Li2FeTeO6 (P1); r2SCAN+U; energy separation to the next valence band of the same spin 0.09 eV